Simulation summary

| Compound | Symmetry | Case | Theory | Volume per atom [Å³ per atom] |
|---|---|---|---|---|
| Cd5SSe4 | R3m | +2% biaxial strain in the (001) plane | MACE-MPA-0 (machine-learned potential) | 30.1 |